## Zr2NiSi3 in No. 69, neutral Ni on the Si site (site 2 of 2), vs. pure elements, 24 atoms/cell
r2SCAN+rVV10 results
E_form: 0.35 eV

## Hg5O4Br2 in No. 72, neutral Br on the Hg site (site 3 of 3), vs. pure elements, 44 atoms/cell
BLYP+D3(BJ) results
remark: doubtful: it includes the strain energy of another functional's geometry
E_form: 1.31 eV

## HfPd5Al in No. 123, neutral Hf on the Al site, vs. pure elements, 56 atoms/cell
r²SCAN results
E_form: 1.41 eV

## CsTlZn2Sb2 in No. 164, neutral Zn on the Sb site, vs. pure elements, 24 atoms/cell
r2SCAN+rVV10 results
E_form: 2.09 eV

## WMo3S7Se in Cm, neutral S vacancy (site 6 of 7), 24-atom cell, from the pure elements
r2SCAN+D3(BJ) results
E_form: 3.57 eV

## Y2LuScO6 in P-6m2, neutral Y vacancy, 30-atom cell, from the pure elements
PBEsol results
E_form: 12.71 eV

## CaYPt4Sn2 in P-6m2, neutral Pt vacancy (next to 1 Ca, 4 Pt, 3 Sn and 3 Y), 32-atom cell, from the pure elements
mBEEF results
remark: doubtful: it includes the strain energy of another functional's geometry
E_form: 1.50 eV

## Hf5Ti2C7 in C2/m, neutral Hf vacancy (site 1 of 3), 42-atom cell, from the pure elements
r2SCAN+D3(BJ)-ATM+SOC results
remark: doubtful: it includes the strain energy of another functional's geometry
E_form: 9.89 eV

## Na2Ga2SSe3 in No. 5, neutral Na vacancy, vs. pure elements, 48 atoms/cell
PET-OMat-S+D3(BJ) (machine-learned potential) results
E_form: 2.23 eV

## NbTi3O8 in No. 25, neutral Nb on the Ti site (site 3 of 3), vs. pure elements, 24 atoms/cell
r²SCAN results
E_form: 2.31 eV

## NpAl3 in No. 221, neutral Al vacancy, 32-atom cell, Al-rich growth conditions
PBEsol results
E_form: 2.58 eV

## AgF in No. 194, neutral F vacancy, 36-atom cell, F-rich growth conditions
HSE06 results
remark: doubtful: it includes the strain energy of another functional's geometry
E_form: 2.78 eV